First-principles data

With DFT-HSE06, we obtain for AlGeS in R-3m a net magnetic moment of 0.00 μB per atom.

With r²SCAN+rVV10, we obtain for Dy3CdO2(BH4)2Br4F in P3 a holes' least distance to the next band, among the states near their edge of 0.00 eV, a hole mass in the lightest direction of 1.82 mₑ, a distance from the holes' edge to the other spin's of 0.00 eV and a holes' distance to the next band at their edge of 0.00 eV.

Calculations on the (1 -1 0) facet of Zn9In(CN2)10 in P1 with DFT-r2SCAN yield a surface energy of 0.43 J/m².

With r²SCAN+rVV10, we obtain for the (11-23) facet of RaTiO3 in P63/mmc (remark: may be polar) a surface energy of 1.49 J/m².

Calculations on AgBO2 in Cc with DFT-HSE06 yield a net magnetic moment of 0.00 μB per atom.

Calculations on Rb3Cr7O12 in C2/m with DFT-r2SCAN yield a bulk modulus of 115 GPa.

Calculations on VIrGe in F-43m with DFT-r2SCAN yield a net magnetic moment of 0.00 μB per atom.

With HSE06+D3, we obtain for TaB17N18 in Cm a theoretical band gap with spin-orbit coupling of 1.29 eV, a density of 3.13 g/cm³ and an energy above competing phases of 225 meV/atom.